Simulation summary

Compound; System; Theory; Remark; Se 4p share of the extra electron's orbital in the fragmented anion [%]; C 2p share of the extra electron's orbital in the fragmented anion [%]; Root-mean-square radius of the extra electron's orbital in the fragmented anion [Å]
gaseous SeMePh; name: methyl(phenyl)selenium; ωB97M-V//ωB97X-D3(BJ); the ion is at best metastable; 80; 19; 2.1